DFT results

AgAsS(010) surface (Pnma, no. 62), outermost layer half a plane of AgAsS, subsurface AgAsS by r²SCAN → surface energy σ 0.46 J/m²
Heusler SnPt2Sc(110) surface, outermost layer SnPt2Sc, subsurface SnPt2Sc by r²SCAN → surface energy σ 1.00 J/m²
TaCr2 (P63/mmc), (10-10) surface, ending in half a plane of Cr over 2 Cr and Ta2Cr by r²SCAN → surface energy σ 3.49 J/m²
TiAu (P4/mmm), (101) surface, ending in TiAu over TiAu by r²SCAN → surface energy σ 1.56 J/m²
Ga2Rh3Ni(0001) surface (P-3m1, no. 164), outermost layer half a plane of Rh, subsurface Ga by r²SCAN → surface energy σ 2.06 J/m²
bcc zirconium(110) surface, outermost layer Zr, subsurface Zr by r²SCAN → surface energy σ 1.56 J/m²; vs experiment: Zr (α (hcp), P63/mmc): mean surface energy = 1.9 J/m²
MoCuF6(010) surface (P-1, no. 2), outermost layer F, subsurface F and F by r2SCAN+U → surface energy σ 0.20 J/m²
V2Ca2BaO8(0001) surface (R-3, no. 148), outermost layer Ca, subsurface 3 O by r²SCAN → surface energy σ 0.68 J/m²